Simulation summary

r²SCAN+rVV10 run on VSbP in Pmn21, No. 31 finished: formation energy from the elements = -0.26 eV per atom
r²SCAN run on ScW2CoB3 in Cmcm, No. 63 finished: formation energy from the elements = -0.44 eV per atom
r²SCAN+U run on VO in P63/mmc, No. 194 finished: formation energy from the elements = -2.09 eV per atom [experiment: VO (Fm-3m): formation enthalpy -432 kJ/mol, or -2.239 eV/atom (298 K)]
r²SCAN run on inverse Heusler Fe2CoGa finished: formation energy from the elements = -0.12 eV per atom
r²SCAN+rVV10 run on Co3In3P4 in P21/m finished: formation energy from the elements = -0.31 eV per atom
r²SCAN run on La2Sc3Ni5 in Cmcm, No. 63 finished: formation energy from the elements = -0.34 eV per atom
r²SCAN+rVV10 run on Fe3Ni3Sb4 in P-3m1 finished: formation energy from the elements = -0.13 eV per atom
r²SCAN run on FeInO2F2 in I41md, No. 109 finished: formation energy from the elements = -2.10 eV per atom